{"formula": "hexagonal Ta3Te4", "sg": "P63/m, no. 176", "case": "element: Tl", "xc": "rev-vdW-DF2", "average binding energy Eb of Tl inserted into the lattice voids [eV]": 0.15, "volume expansion upon Tl insertion [%]": 1.1, "moles of Tl atoms taken up per mole of host formula units": 0.5, "decomposition energy after filling with thallium (negative if stable) [meV atom⁻¹]": 56}